First-principles data

We ran GGA-PBEsol on Ba2La2O5 (P2_1/c) (+0.75% (001) biaxial strain) (remark: doubtful) and found that its harmonic average of the effective mass of holes over crystal directions is 3.034 m_0. When CdBi2S4 (R-3m) is calculated with r2SCAN+D3(BJ), the harmonic average of the effective mass of holes over crystal directions is 1.440 m_0, the Voigt–Reuss–Hill shear modulus is 22.45 GPa, the aggregate Young's modulus Y (VRH) is 57.05 GPa, the elastic tensor component C11 is 99.91 GPa and the elastic tensor component C12 is 37.91 GPa. When CdTe2O5 (C2/c) is calculated with DFT-LDA (remark: doubtful), the harmonic average of the effective mass of holes over crystal directions is 2.185 m_0. We ran r2SCAN meta-GGA on MgSbAlTe4 (I-4) and found that its harmonic average of the effective mass of holes over crystal directions is 0.386 m_0.